PdAu₁₄In (Amm2, orthorhombic), neutral Au vacancy (site 6 of 7), 32-atom host supercell by DFT (PBEsol) => density of states within about 0.4 eV of the Fermi level 0.287 states/eV per atom
NbNi₂Sn (Fm3̄m, cubic), neutral Nb vacancy, 32-atom host supercell by r2SCAN+rVV10 (remark: doubtful) => density of states within about 0.4 eV of the Fermi level 0.520 states/eV per atom